{"formula": "+1.6%-strained Rh(1 ML)/Os(0001) surface with adsorbed oxygen", "xc": "the mean of r2SCAN and BEEF-vdW", "O adsorption energy at 1/4 ML [eV]": -1.86, "O adsorption energy from 1/2 to 1 ML [eV]": -1.02, "change in work function at 1/4 ML [eV]": 0.92, "upright O vibration at 1/4 ML [cm⁻¹]": 498, "energy of swapping the top two layers under oxygen [eV/atom]": 0.13}
{"formula": "oxygen on Fe(110) at +4% strain", "xc": "r2SCAN (VASP)", "O adsorption energy at 1/4 ML [eV]": -3.64, "O adsorption energy from 1/4 to 1/2 ML [eV]": -2.65, "O adsorption energy from 1/2 to 1 ML [eV]": -1.54, "change in work function at 1/4 ML [eV]": 0.50, "upright O vibration at 1/4 ML [cm⁻¹]": 473}
{"formula": "atomic oxygen on a +5% strained Pt(111) surface", "xc": "the mean of r2SCAN and BEEF-vdW", "O adsorption energy at 1/4 ML [eV]": -1.48, "O adsorption energy from 1/4 to 1/2 ML [eV]": -1.10, "O adsorption energy from 1/2 to 1 ML [eV]": -0.145, "change in work function at 1/4 ML [eV]": 0.15, "energy of swapping the top two layers under oxygen [eV/atom]": 0.00}
{"formula": "atomic oxygen on a +3% strained Re(0001) surface", "xc": "PET-MAD (a learned potential)", "O adsorption energy at 1/4 ML [eV]": -5.16, "O adsorption energy from 1/4 to 1/2 ML [eV]": -4.92, "O adsorption energy from 1/2 to 1 ML [eV]": -3.98, "upright O vibration at 1/4 ML [cm⁻¹]": 526}
{"formula": "oxygen on a monolayer of V on Zn on Nb(110) at -2% strain", "xc": "PET-MAD (a learned potential)", "O adsorption energy at 1/4 ML [eV]": -7.32, "O adsorption energy from 1/4 to 1/2 ML [eV]": -6.32, "O adsorption energy from 1/2 to 1 ML [eV]": -5.39, "upright O vibration at 1/4 ML [cm⁻¹]": 478}
{"formula": "+0.8%-strained Al(1 ML)/Nb(110) surface with adsorbed oxygen", "xc": "PET-MAD (a learned potential)", "O adsorption energy at 1/4 ML [eV]": -5.45, "O adsorption energy from 1/4 to 1/2 ML [eV]": -5.59, "O adsorption energy from 1/2 to 1 ML [eV]": -5.98, "upright O vibration at 1/4 ML [cm⁻¹]": 326}
{"formula": "atomic oxygen on a +1.5% strained Rh(111) surface", "xc": "PET-MAD (a learned potential)", "O adsorption energy at 1/4 ML [eV]": -3.06, "O adsorption energy from 1/4 to 1/2 ML [eV]": -2.51, "O adsorption energy from 1/2 to 1 ML [eV]": -1.53, "upright O vibration at 1/4 ML [cm⁻¹]": 498}
{"formula": "oxygen on Cu(111)", "xc": "PET-MAD (a learned potential)", "O adsorption energy at 1/4 ML [eV]": -2.70, "O adsorption energy from 1/4 to 1/2 ML [eV]": -1.31, "O adsorption energy from 1/2 to 1 ML [eV]": 0.429, "upright O vibration at 1/4 ML [cm⁻¹]": 475}
{"formula": "atomic oxygen on a -2.5% strained Sc(0001) surface", "xc": "PET-MAD (a learned potential)", "O adsorption energy at 1/4 ML [eV]": -7.53, "O adsorption energy from 1/4 to 1/2 ML [eV]": -7.16, "O adsorption energy from 1/2 to 1 ML [eV]": -7.15, "upright O vibration at 1/4 ML [cm⁻¹]": 411}
{"formula": "atomic oxygen on a +4% strained Co(0001) surface", "xc": "r2SCAN (VASP, free layers: 2, k points: 12, layers: 4)", "O adsorption energy at 1/4 ML [eV]": -2.93, "O adsorption energy from 1/4 to 1/2 ML [eV]": -2.16, "O adsorption energy from 1/2 to 1 ML [eV]": -1.29, "change in work function at 1/4 ML [eV]": 0.51}
{"formula": "O/Tc(1 ML)/Ir/Mo(110) (ε = -3%)", "xc": "the mean of r2SCAN and BEEF-vdW", "O adsorption energy at 1/4 ML [eV]": -5.84, "O adsorption energy from 1/4 to 1/2 ML [eV]": -3.05, "O adsorption energy from 1/2 to 1 ML [eV]": -2.36, "change in work function at 1/4 ML [eV]": -0.027, "upright O vibration at 1/4 ML [cm⁻¹]": 487, "energy of swapping the top two layers under oxygen [eV/atom]": 0.61}
{"formula": "oxygen on a monolayer of Pt on Au on Pt(111) at +3% strain", "xc": "BEEF-vdW (Quantum ESPRESSO, free layers: 2, k points: 12, layers: 4)", "O adsorption energy at 1/4 ML [eV]": -1.23, "O adsorption energy from 1/4 to 1/2 ML [eV]": -0.683, "O adsorption energy from 1/2 to 1 ML [eV]": 0.523, "change in work function at 1/4 ML [eV]": 0.00, "upright O vibration at 1/4 ML [cm⁻¹]": 398}
{"formula": "oxygen on a +0.8% strained magnesium (0001) surface with a layer of cadmium just beneath the top atomic layer", "xc": "PET-MAD (a learned potential)", "O adsorption energy at 1/4 ML [eV]": -5.42, "O adsorption energy from 1/4 to 1/2 ML [eV]": -5.66, "O adsorption energy from 1/2 to 1 ML [eV]": -5.93, "upright O vibration at 1/4 ML [cm⁻¹]": 151}
{"formula": "O/Hf(0001)", "xc": "r2SCAN (VASP, four layers)", "O adsorption energy at 1/4 ML [eV]": -6.52, "O adsorption energy from 1/4 to 1/2 ML [eV]": -6.34, "O adsorption energy from 1/2 to 1 ML [eV]": -5.56, "change in work function at 1/4 ML [eV]": -0.34, "upright O vibration at 1/4 ML [cm⁻¹]": 462}
{"formula": "chemisorbed O on 1 ML Pd/Ru(0001)", "xc": "the mean of r2SCAN and BEEF-vdW", "O adsorption energy at 1/4 ML [eV]": -0.74, "O adsorption energy from 1/4 to 1/2 ML [eV]": -0.12, "O adsorption energy from 1/2 to 1 ML [eV]": 1.15, "change in work function at 1/4 ML [eV]": 0.97, "upright O vibration at 1/4 ML [cm⁻¹]": 458, "energy of swapping the top two layers under oxygen [eV/atom]": -0.12}
{"formula": "oxygen on a monolayer of V on Os on Ru(0001)", "xc": "r2SCAN (VASP)", "O adsorption energy at 1/4 ML [eV]": -6.34, "O adsorption energy from 1/4 to 1/2 ML [eV]": -5.20, "O adsorption energy from 1/2 to 1 ML [eV]": -4.21, "upright O vibration at 1/4 ML [cm⁻¹]": 524}